{"compound": "δ-WN", "space_group": "P-6m2", "system": "-0.5% biaxial strain in the (11-20) plane", "method": "GGA-PBEsol", "wavenumber of the lowest-lying optical phonon at the Brillouin zone centre (negative if imaginary) [1/cm]": 489.4}
{"compound": "D019 Ti3Ga", "space_group": "P6_3/mmc, #194", "system": "(0001) biaxial strain, ε = +1.5%", "method": "GGA-PBE", "remark": "without LO-TO splitting", "highest Γ-point phonon frequency [1/cm]": 264}
{"compound": "CdHgSSe", "space_group": "P3m1", "system": "-1% biaxial strain in the (0001) plane", "method": "Stillinger-Weber (force field)", "strain energy [meV/atom]": 1.830, "⟨σ_∥⟩ (tension positive) [GPa]": -1.124}
{"compound": "hexagonal LaNi2Zn", "space_group": "P6_3/mmc, #194", "method": "GGA-PBE", "formation enthalpy [eV/atom]": -0.3}
{"compound": "Ge5SiN8", "space_group": "Pm", "system": "at 5 GPa", "method": "GGA-PBE", "longest Ge–neighbour distance in the first coordination sphere [Å]": 1.881, "volumetric change [%]": -2.511}
{"compound": "tetragonal TlGa2P3", "space_group": "I-4m2, #119", "method": "PET-OMat-S (machine-learned potential)", "Hill shear modulus [GPa]": 35.99, "E_VRH [GPa]": 90.42, "second-order elastic constant C11 [GPa]": 115.8, "second-order elastic constant C12 [GPa]": 22.31, "second-order elastic constant C13 [GPa]": 46.17, "second-order elastic constant C33 [GPa]": 95.38}
{"compound": "cubic Mn3S4", "space_group": "Fd-3m, #227", "method": "r²SCAN", "remark": "not the ground state", "mean density of states in a window of roughly ±0.4 eV centred on E_F [states/eV per atom]": 0.412, "spin polarization near the Fermi level [%]": 98.51, "largest on-site spin moment [μ_B]": 4.266}
{"compound": "rhombohedral CdMnAsCl", "space_group": "R3m, #160", "system": "(10-10) biaxial strain, ε = -1%", "method": "GGA-PBE", "remark": "not the ground state", "volume [Å³ per atom]": 27}